First-principles data

Mo$_2$SiGe$_3$ (space group Pm) / PBE / density of states within about 0.4 eV of the Fermi level 0.132 states/eV per atom